First-principles data

With RPBE, we obtain for a threefold-coordinated Si with two C and one O neighbours near the SiO2/3C-SiC(001) interface (0.8 Å into the 3C-SiC from interface 2, total charge 0, reaction: Si• + H2 → Si-H + H) (remark: one path at one site in one model; the same calculation in HSE06 missed its lab check) a forward barrier of 1.57 eV, a reverse barrier of 0.12 eV and a reaction energy (final less initial state) of 1.45 eV.